DFT results

a Ge vacancy near the interface of SiO2 on Si0.5Ge0.5(001) strained to Si, 9.0 Å into the Si0.5Ge0.5 from interface 2, at a site bonded to 2 Ge + 2 Si by HISS (remark: one site in one model; one charge is only metastable; a nearby site is lower; a lower state of another sort isn't counted; the same calculation in HSE06 missed its lab check) → Fermi level position above the Si0.5Ge0.5 VBM where the stable charge state changes between +1 and 0 -0.05 eV